Simulation summary

DFT-r2SCAN gives Mo (bcc) sigma-5 (210)[001] symmetric tilt boundary containing Hf (one solute atom per 0.89 nm²) (remark: this method missed its lab check) a segregation energy at the preferred site with respect to the substitutional position in bulk Mo (negative = exothermic) of -0.57 eV.